At the PET-OMAD-S (machine-learned potential) level, ZnCd4Se5 in I-4 shows a C44 of 24.97 GPa, a Hill-averaged Poisson ratio of 0.354, a longitudinal wave velocity of the polycrystalline aggregate of 3.694 km s⁻¹, an aggregate shear-wave velocity V_S of 1.757 km s⁻¹ and an elastic Debye temperature θ_D of 196.5 K. At the GFN1-xTB (tight binding) level, HgPb4Se5 in R-3m (remark: without LO-TO splitting) shows a highest phonon wavenumber at q = 0 (without LO–TO splitting) of 202 cm-1. According to GFN1-xTB (tight binding), B6NP5 in Pmm2 (-3% biaxial strain in the (001) plane) has a hole effective mass m_h* harmonically averaged over directions of 0.274 m0, an energy difference ΔE with respect to the unstrained lattice of 24.42 meV/atom and an average in-plane stress (tensile positive) of -12.53 GPa. At the PBEsol level, MgBeSi2As4 in I-4 (-2% biaxial strain in the (001) plane) shows a mean atomic volume of 21 Å3/atom.